{"formula": "H12CrN4Cl2I", "sg": "C2/m", "case": "neutral point defect V_Cl, cell size N_atoms = 40", "xc": "LDA", "net spin moment of the cell [μB]": 7, "largest spin moment on one atom [μB]": 4.014}
{"formula": "ordered Ge2.5Si0.5N4", "sg": "F-43m", "case": "point defect C_N (next to 4 Ge), 3.12% C substitution", "xc": "PBEsol", "net spin moment of the cell [μB]": 1, "largest spin moment on one atom [μB]": 0.133}
{"formula": "ordered Mg0.5Cd0.25Zn0.25O", "sg": "Pm", "case": "point defect Cu_Zn, substituted fraction x = 1/4", "xc": "PBE", "net spin moment of the cell [μB]": 0.999, "largest spin moment on one atom [μB]": 0.583}
{"formula": "alpha-Si3N4", "sg": "P31c", "case": "S substituting for N (site 4 of 4), 1 in 16", "xc": "mBJ", "remark": "doubtful", "net spin moment of the cell [μB]": 1}
{"formula": "ordered W0.5Mo0.5Se2", "sg": "P-6m2", "case": "point defect Sb_W, substituted fraction x = 1/4", "xc": "PBE", "net spin moment of the cell [μB]": 0.997, "largest spin moment on one atom [μB]": 0.328}
{"formula": "ordered Hf0.5Zr0.5O2", "sg": "P2_1", "case": "point defect N_O (site 2 of 4), 12.5% N substitution", "xc": "PW91", "net spin moment of the cell [μB]": 1, "largest spin moment on one atom [μB]": 0.673}
{"formula": "ordered AlP0.5As0.5", "sg": "P-4m2", "case": "neutral point defect V_As, cell size N_atoms = 32", "xc": "PBE", "net spin moment of the cell [μB]": 0.926, "largest spin moment on one atom [μB]": 0.040}
{"formula": "ordered Ga0.5Al0.5P", "sg": "R3m", "case": "point defect Ge_P (next to 1 Al and 3 Ga), in-plane biaxial strain of +4.5%, (0001) orientation (pseudocubic {111}), 1-in-14 substitution", "xc": "PBE+D3(BJ)", "net spin moment of the cell [μB]": 0.926, "largest spin moment on one atom [μB]": 0.084}
{"formula": "α-TiCl3", "case": "point defect Cd_Ti, 25% Cd substitution", "xc": "r²SCAN+D3(BJ)", "net spin moment of the cell [μB]": 1.982, "largest spin moment on one atom [μB]": 0.790}
{"formula": "manganese iron oxide MnFe2O4", "sg": "I4_1/amd", "case": "point defect Cr_Fe, substituted fraction x = 1/8", "xc": "PBE", "net spin moment of the cell [μB]": 14, "largest spin moment on one atom [μB]": 3.786}
{"formula": "lead titanium tin oxide Pb3Ti2SnO9", "sg": "P4mm", "case": "neutral point defect H_i, cell size N_atoms = 30", "xc": "LDA", "remark": "doubtful: the moment doesn't fit the electron count, so bands are partly filled on this k-mesh", "net spin moment of the cell [μB]": 0.624, "largest spin moment on one atom [μB]": 0.220}
{"formula": "magnesium cadmium zinc selenide Mg3CdZn2Se6", "sg": "P3m1", "case": "neutral point defect V_Mg (site 2 of 3), cell size N_atoms = 36", "xc": "optB88-vdW", "remark": "doubtful: the moment doesn't fit the electron count, so bands are partly filled on this k-mesh", "net spin moment of the cell [μB]": 1.556, "largest spin moment on one atom [μB]": 0.422}
{"formula": "Sn2S3Se", "sg": "Imm2", "case": "P substituting for Se, 1 in 4", "xc": "r2SCAN", "remark": "doubtful", "net spin moment of the cell [μB]": 0.213, "largest spin moment on one atom [μB]": 0.080}
{"formula": "sodium rhenium oxide Na5ReO6", "sg": "C2/m", "case": "neutral point defect V_Na (site 1 of 3), cell size N_atoms = 36", "xc": "AM05", "net spin moment of the cell [μB]": 1, "largest spin moment on one atom [μB]": 0.148}
{"formula": "lanthanum gallium scandium oxide LaGaSc2O6", "sg": "R3", "case": "neutral point defect H_i, cell size N_atoms = 40", "xc": "PBE", "remark": "doubtful", "net spin moment of the cell [μB]": 0.969}
{"formula": "ReO3-type WO3", "case": "neutral point defect V_O, cell size N_atoms = 32", "xc": "PBE", "remark": "doubtful: the moment doesn't fit the electron count, so bands are partly filled on this k-mesh", "net spin moment of the cell [μB]": 0.667, "largest spin moment on one atom [μB]": 0.061}
{"formula": "ordered Ge1.5Si1.5N4", "sg": "P-6", "case": "point defect C_N (next to 1 Ge and 2 Si), 12.5% C substitution", "xc": "PBEsol", "net spin moment of the cell [μB]": 1, "largest spin moment on one atom [μB]": 0.376}
{"formula": "GeSi2N4", "sg": "P21/m", "case": "neutral N interstitial, 28-atom cell", "xc": "PBE", "net spin moment of the cell [μB]": 1, "largest spin moment on one atom [μB]": 0.879}
{"formula": "Sn2SSe3", "sg": "P2/m", "case": "P substituting for S, 1 in 4", "xc": "PBE+D3(BJ)", "remark": "doubtful", "net spin moment of the cell [μB]": 0.098, "largest spin moment on one atom [μB]": 0.030}
{"formula": "Ge2SiN4", "sg": "Pm", "case": "Al substituting for Ge (site 2 of 4), 1 in 8", "xc": "PBEsol+D3(BJ)", "remark": "doubtful", "net spin moment of the cell [μB]": 0.029, "largest spin moment on one atom [μB]": 0.004}
{"formula": "gallium aluminum arsenide Ga2AlAs3", "sg": "P1", "case": "neutral point defect V_Ga (site 4 of 4), cell size N_atoms = 24", "xc": "PBE", "remark": "doubtful", "net spin moment of the cell [μB]": 0.179, "largest spin moment on one atom [μB]": 0.040}
{"formula": "Mg3S2Se", "sg": "P-3m1", "case": "point defect P_Se, substituted fraction x = 1/4", "xc": "HSE06", "remark": "doubtful", "net spin moment of the cell [μB]": 0.000, "largest spin moment on one atom [μB]": 0.000}
{"formula": "cristobalite SiO2", "sg": "P4_12_12", "case": "point defect Bi_Si, substituted fraction x = 1/8", "xc": "PBE", "net spin moment of the cell [μB]": 1, "largest spin moment on one atom [μB]": 0.285}
{"formula": "ordered Ba0.5Sr0.5Ti0.5Zr0.5O3", "sg": "F-43m", "case": "point defect Bi_Ti, substituted fraction x = 1/4", "xc": "PBE", "remark": "doubtful", "net spin moment of the cell [μB]": 0.408, "largest spin moment on one atom [μB]": 0.157}
{"formula": "AlB3N4", "sg": "Pm", "case": "neutral point defect V_B (site 1 of 3), cell size N_atoms = 32", "xc": "vdW-DF-C09", "remark": "doubtful: the moment doesn't fit the electron count, so bands are partly filled on this k-mesh", "net spin moment of the cell [μB]": 2.874, "largest spin moment on one atom [μB]": 0.511}
{"formula": "wurtzite GaN", "sg": "P63mc", "case": "neutral N interstitial, 36-atom cell", "xc": "r2SCAN", "net spin moment of the cell [μB]": 1, "largest spin moment on one atom [μB]": 0.243}
{"formula": "ordered In0.5Ga0.5O", "case": "point defect Cd_In in a sheet, 25% Cd substitution", "xc": "PBEsol", "remark": "doubtful", "net spin moment of the cell [μB]": 0.126, "largest spin moment on one atom [μB]": 0.029}
{"formula": "ordered CdS0.6Se0.4", "sg": "Cm", "case": "neutral point defect V_Cd (site 1 of 5), cell size N_atoms = 30", "xc": "PBE", "remark": "doubtful", "net spin moment of the cell [μB]": 0.423, "largest spin moment on one atom [μB]": 0.077}
{"formula": "ordered Ga0.25Al0.75N", "sg": "P3m1", "case": "neutral point defect V_Al (site 1 of 3), cell size N_atoms = 32", "xc": "PBE+D3(BJ)", "net spin moment of the cell [μB]": 0.999, "largest spin moment on one atom [μB]": 0.393}
{"formula": "silver copper bromide AgCuBr2", "sg": "R3m", "case": "point defect Mn_Ag, substituted fraction x = 1/7", "xc": "HSE06", "remark": "doubtful: differences from other cells or methods may come from unequal k-meshes, smearings or other settings", "net spin moment of the cell [μB]": 6, "largest spin moment on one atom [μB]": 4.552}
{"formula": "ordered Mg0.75Zn0.25S", "sg": "Cmmm", "case": "neutral point defect V_Zn, cell size N_atoms = 32", "xc": "PBE", "remark": "doubtful", "net spin moment of the cell [μB]": 0.386, "largest spin moment on one atom [μB]": 0.046}
{"formula": "O3-type NaCrO2", "case": "point defect S_O, substituted fraction x = 1/14", "xc": "PBEsol", "remark": "not the ground state", "net spin moment of the cell [μB]": 21, "largest spin moment on one atom [μB]": 2.413}